Calculated properties

formula, case, functional, remark, C_Q (e²qQ/h) of ¹⁷O [MHz]
low-density amorphous InGaZnO₄ (5.53 g/cm³), "O atom (bonded to 2 In and 1 Zn; 2.70 Å from the defect) at interstitial H (charge -1; as H on metal; nearest metals In at 2.0 Å, In at 2.0 Å, Zn at 2.4 Å, Zn at 2.9 Å and In at 3.1 Å)", LAK on r2SCAN geometries, such values missed their lab check; a learned potential made the glass; usually not the lowest form at this charge, 4.07